DFT results

Task: estimate the r2SCAN result for an O atom (bonded to 2 Ga and 1 Zn; 3.49 Å from the defect) at interstitial H (charge -1; as H on metal; nearest metals Zn at 1.7 Å, Zn at 1.8 Å, Zn at 2.9 Å, In at 3.0 Å and Ga at 3.6 Å) in low-density a-InGaZnO4 model with ρ = 5.24 g·cm⁻³ (remark: such values missed their lab check; a learned potential made the glass; usually not the lowest form at this charge; includes a lasting rearrangement of the glass).
Answer: quadrupole coupling C_Q of ¹⁷O 5.12 MHz and field-gradient asymmetry η 0.57